r²SCAN+rVV10 run on low-cristobalite SiO₂(101) (single-silanol coverage: 4.9 nm⁻²), band of the O-H stretch of OH bonded to Si (one mode per cell) at the reacting site before the step O-SiMe3* + AlMe2(OiPr) → O-AlMe(OiPr)* + SiMe4 (earlier: SiMe3(NMe2) binds at O-H and loses NMe2 as HNMe2), cell covering 1.6 square nanometres (remark: such values missed their lab check in r2SCAN+rVV10) finished: wave number (harmonic) = 3783 cm^-1, anharmonic frequency (Morse estimate) = 3595 cm^-1, ω_harm (D in place of H) = 2755 cm^-1